Calculated properties

Lu4Hf3O12 (space group P-1) by HSE06 with spin-orbit coupling => HSE06 Rashba fraction of the CBM spin texture 0.00 %, ΔE_valley (VBM, HSE06) 0.000 meV, HSE06 lowest direct band gap minus fundamental band gap, both including spin–orbit coupling 0.00 eV